Simulation summary

crystal; space group; system; method; remark; substitution energy [eV]
tetragonal zinc arsenide ZnAs₂; P4₃2₁2, #96; Al on the Zn site, 1 in 16; DFT (LDA); doubtful: it includes the strain energy of another functional's geometry; 0.16
rhombohedral cesium scandium thallium iodide Cs₂ScTlI₆; R3̄, #148; Br on the I site, 1 in 18; DFT-PBEsol; -; -0.56
Mg2Pd3Si; R-3m; Al substituting for Si, 1 in 4; SCAN+rVV10; doubtful: it includes the strain energy of another functional's geometry; -0.13
tetragonal Zr-Au-Al compound ZrAuAl₂; P4/mmm, #123; Zn on the Al site, 1 in 16; vdW-DF2; -; 0.39
monoclinic Hf-Rh-Pd compound Hf₄RhPd₃; Pm, #6; Ni on the Pd site (site 2 of 3), 1 in 12; r2SCAN+rVV10; doubtful: it includes the strain energy of another functional's geometry; 0.52
trigonal ordered Ge₁.₅Si₁.₅N₄; P3, #143; Sn on the Ge site (site 1 of 2), 1 in 6; LAK; doubtful: it includes the strain energy of another functional's geometry; 1.13
PdIn2; C2/m; Sn substituting for In (11-fold site), 1 in 24; TM; doubtful: it includes the strain energy of another functional's geometry; -0.24
orthorhombic ordered Mg₀.₂₅Zn₀.₇₅S₀.₂₅Te₀.₇₅; Amm2, #38; P on the S site, 1 in 4; DFT-r2SCAN; -; 1.73
Sn2Ge3Si3; Amm2; Pb substituting for Sn, 1 in 8; DFT (LDA); doubtful: it includes the strain energy of another functional's geometry; 0.72
tetragonal Ba₄P₂S; I4₁/amd, #141; N on the P site, 1 in 8; DFT-r2SCAN; -; 1.97
monoclinic ordered Cd₀.₅Zn₀.₅O; P2, #3; Ga on the Cd site (site 2 of 2), 1 in 6; DFT-HSE06; doubtful: it includes the strain energy of another functional's geometry; -1.33
monoclinic indium gallium aluminum arsenide InGa₃Al₂As₆; C2, #5; Zn on the Ga site (site 1 of 2), 1 in 12; DFT-PBEsol; doubtful; 0.66
Na2B2Se7; P-1; K substituting for Na, 1 in 8; r2SCAN+D3(BJ)-ATM; doubtful: the cell isn't fully relaxed; -0.52
chalcopyrite CuGaSe2; I-42d; V substituting for Ga, 1 in 8; SOGGA; doubtful: it includes the strain energy of another functional's geometry; 0.78
NiAs-type BaO; -; Ti on the Ba site, 1 in 18; DFT-PBEsol; -; 1.88
tetragonal Mo₂CeCSi₂; P4/mmm, #123; As on the Si site, 1 in 8; r2SCAN+D3(BJ)-ATM; -; 0.01
monoclinic magnesium cadmium telluride Mg₂CdTe₃; Cc, #9; P on the Te site (site 1 of 3), 1 in 18; DFT-PBEsol; -; 1.85
CaInB2O6; R-3; Zn substituting for In, 1 in 4; DFT-PBEsol; -; 2.58
alpha′-InAg₃; -; Ga on the In site, 1 in 8; DFT (LDA); doubtful: it includes the strain energy of another functional's geometry; 0.21
tetragonal tungsten manganese silicide WMn₂Si; P4/mmm, #123; Al on the Si site, 1 in 8; SCAN+rVV10; doubtful: it includes the strain energy of another functional's geometry; 0.20
trigonal TaSi₃C₄; P3m1, #156; Mo on the Si site (site 2 of 3), 1 in 12; MACE-MPA-0 (machine-learned potential); -; 2.05
hexagonal Sc-Ga-Al compound ScGaAl; P6̄m2, #187; Ta on the Sc site, 1 in 12; SOGGA; doubtful; 1.64
triclinic Pb₇SSe₂Te₄; P1, #1; Bi on the Te site (site 4 of 4), 1 in 8; DFT-PBEsol; -; 1.46
MgPb2Se3; P-3m1; Te substituting for Se (next to 6 Pb), 1 in 12; LAK; doubtful: it includes the strain energy of another functional's geometry; 0.77